DFT results

[r²SCAN+rVV10] OH-terminated amorphous SiO2 (4.1 OH nm⁻²), H2 adsorbed on a full inhibitor layer of ethanol (bound by EtOH + OH* → C2H5O* + H2O; 3.4 per nm²), 1.45 nm² surface unit cell (remark: one patch of a glass that a learned potential made; the slab has a lower form): change in the cell's dipole moment on adsorption (positive if its positive end points outward) = -0.03 e Å, zero-point correction to the adsorption energy = 0.04 eV, harmonic entropy of adsorption (250 °C, 1 bar) = -63 J/(mol K)
[r²SCAN+rVV10] amorphous Al2O3 with 7.2 OH per nm², H2 adsorbed on a full inhibitor layer of benzotriazole (bound by benzotriazole + OH* → C6H4N3* + H2O; 3.6 per nm²), 1.11 nm² cell (remark: includes a surface proton's move; one patch of a glass that a learned potential made; the slab has a lower form): change in the cell's dipole moment on adsorption (positive if its positive end points outward) = 0.22 e Å, zero-point correction to the adsorption energy = 0.13 eV, harmonic entropy of adsorption (250 °C, 1 bar) = -86 J/(mol K)